We ran SevenNet-0 (machine-learned potential) on Mg substituting for Zn (site 2 of 2) in Zn2SiO4 [R-3] (1 in 12) and found that its substitution energy is -2.66 eV.
When the (010) surface of Sn2Te5 [C2/m] (4.3 Å film) is calculated with HSE06, the E_vac − E_CBM is 3.69 eV.
When a neutral Pt-on-P antisite in BaPt2P [I41/amd] (32-atom cell, from the pure elements) is calculated with r²SCAN, the E_form is 1.93 eV.
When a neutral Pb vacancy (site 2 of 2) in CsNaPb2Br6 [R3] (40-atom cell, from the pure elements) is calculated with LDA (remark: doubtful: it includes the strain energy of another functional's geometry), the E_form is 3.77 eV.